Computed values

crystal & symmetry & method & result \\
\hline
Dy₂CoMnO₆ (dysprosium cobalt manganese oxide) & P2₁/m, No. 11 & r2SCAN & density 8.20 g/cm³; energy above competing phases 19 meV/atom \\
Mg7Bi & Fm-3m & r²SCAN+rVV10 & density 3.38 g/cm³; cohesive energy 1.95 eV/atom; states at Fermi level 0.365 per eV per atom \\
Pt₂CrO₆ (platinum chromium oxide) & Pm, No. 6 & r²SCAN+U & density 9.58 g/cm³; energy above competing phases 18 meV/atom; states at Fermi level 0.26 per eV per atom \\
Li₃WO₃F₃ & Cm, No. 8 & r2SCAN & density 4.74 g/cm³; energy above competing phases 39 meV/atom; cohesive energy 5.17 eV/atom \\